Compound; Symmetry; Case; Functional; Remark; Result
anatase TiO2; I41/amd; Mn on Ti's site, charge +1, spin 2, about Cs symmetry, nucleus: Mn with 6 O at 1.84 to 1.94 Å, part of the defect and with the most spin; HSE06 hybrid DFT; "a lower, rearranged state exists; a state with opposed spins is lower; the ground state is unsure"; "Voronoi spin population of the atom 2.842 electrons; s contribution to the site's PAW-sphere spin magnetisation 0.012 electrons; spin-up minus spin-down p occupation in the atom's PAW sphere 0.024 electrons; d-orbital spin population in the atom's PAW sphere 2.811 electrons"
second intermediate in the aqueous cleavage of the Si-Si bond of SiH2(OH)-SiH3 (a cluster model of silicon) by F⁻ with NH4⁺; -; "3 further explicit waters, etchant at 1 mol/L, its parts already together, associative path; at this point: with the bond broken and a new group on the center"; ωB97M-V/SMD//B3LYP-D4; -; "partial charge on the central Si from IAO population analysis 1.42 e; IAO charge on the leaving Si -0.20 e; new-bond Si–F Wiberg index 0.59"
(10-14) MnCl2 surface; -; reaction Mn* + Cl* + CF3COOH(g) → Mn(CF3COO)* + HCl(g) at a top Mn atom (originally bonded to 5 Cl), A = 1.58 nm² per surface cell; ωB97M-V//r²SCAN+rVV10; not checked against measurements; reaction energy of the ligand uptake step 0.10 eV
baddeleyite (O2Zr); -; complex formed by a germanium atom occupying a zirconium lattice site and a germanium atom occupying a zirconium lattice site, charge +1, spin 1/2, about Ci symmetry, nucleus: O with 1 Ge at 1.85 Å and 2 Zr at 2.26 to 2.73 Å, with the most spin, mean of 2 alike; DD-PBE0 on HSE06 geometries; -; "isotropic hyperfine interaction with the oxygen-17 nucleus -87.2 MHz; ¹⁷O anisotropic hfi parameter (A∥ − a)/2 -77.6 MHz; ¹⁷O C_Q 7.29 MHz; Voronoi spin population of the atom 0.482 electrons"